First-principles data

compound  case  method  remark  electron barrier height for polarization directed away from the interface [eV]  electron Schottky barrier height with polarization pointing toward the interface [eV]  p-type SBH (polarization away from the interface) [eV]  hole injection barrier at the electrode to which the polarization points [eV]
a shorted capacitor of polar (Pca21) Hf0.5Zr0.5O2 (001) between Ru(0001) electrodes  8 cation planes thick, ordered alloy, hcp Ru strained to fit the film, abrupt single-domain model, polarization counted from cubic fluorite  LDA on r2SCAN+rVV10 geometries  the same calculation in HSE06 missed its lab check; the electrode is strained by up to 5.9%  1.79  1.97  2.21  2.03
(001)-oriented polar orthorhombic Hf0.5Zr0.5O2 (space group Pca2_1) between short-circuited (110)-oriented tungsten electrodes  8 cation planes thick, ordered alloy, bcc W strained to fit the film, single domain, polarization counted from cubic fluorite, with Si in place of all the outermost cations at its top interface, polarized toward the top interface  TASK on r2SCAN+rVV10 geometries  the same calculation in HSE06 missed its lab check  1.84  1.51  3.51  3.84
(001)-oriented polar orthorhombic Hf0.5Zr0.5O2 (space group Pca2_1) between short-circuited (110)-oriented molybdenum electrodes  8 cation planes thick, ordered alloy, at -1% biaxial strain, bcc Mo strained to fit the film, abrupt single-domain model, polarization counted from cubic fluorite  RPBE on r2SCAN+rVV10 geometries  the same calculation in HSE06 missed its lab check  1.72  1.71  2.46  2.46